First-principles data

rhombohedral Rb2K4CdP2Te (space group #166) by HSE06, on r2SCAN's cells -> pressure coefficient dE_g/dp of the HSE06 bandgap 147 meV per GPa, derivative of the HSE06 energy gap with respect to ln V -2.32 eV
rhombohedral K6CdP2Te (space group #166) by HSE06, on r2SCAN's cells -> pressure coefficient dE_g/dp of the HSE06 bandgap 138 meV per GPa, derivative of the HSE06 energy gap with respect to ln V -2.28 eV